{"compound": "monoclinic ordered Sn₀.₅Ge₀.₅Se₀.₂₅Te₀.₇₅", "space_group": "#8", "system": "[001] axis strained uniaxially by +1.5%", "method": "GLLB-SC", "electron effective mass m* [mₑ]": 0.20}
{"compound": "trigonal Al₃NPAs", "space_group": "#156", "method": "DFT-PBE", "remark": "doubtful", "Voigt–Reuss–Hill shear modulus [GPa]": 34.43, "E_Hill [GPa]": 91.53, "elastic stiffness constant C11 [GPa]": 126.7, "elastic stiffness constant C12 [GPa]": 73.92, "elastic stiffness constant C13 [GPa]": 54.74, "elastic stiffness constant C33 [GPa]": 187.8}
{"compound": "trigonal WTiC", "space_group": "#156", "method": "PET-OMat-S (machine-learned potential)", "Voigt–Reuss–Hill shear modulus [GPa]": 108.8, "E_Hill [GPa]": 280.7, "elastic stiffness constant C11 [GPa]": 424.4, "elastic stiffness constant C12 [GPa]": 116.2, "elastic stiffness constant C13 [GPa]": 134.9, "elastic stiffness constant C33 [GPa]": 389.4}
{"compound": "monoclinic GeC", "space_group": "#6", "system": "[100] axis strained uniaxially by -1%", "method": "optB88-vdW", "average DOS within approximately ±0.4 eV of the Fermi level [states/eV per atom]": 0.204}